Computed values

When a surface W atom (bonded to 10 W, and to I of the adsorbate; level with the adsorbate-free surface's top heavy atom; one of 10 alike) beside reacted SiI4 (split into Si (on W) and 4 × I (on W)) on pristine tungsten (110) substrate (surface coverage 0.88 nm⁻²) is calculated with r2SCAN+rVV10 (remark: other products may be lower), the minimum bond distance r_min(W–W) is 2.65 Å, the maximum bond distance r_max(W–W) is 3.19 Å and the W(surface)-I(adsorbate) bond distance is 2.82 Å.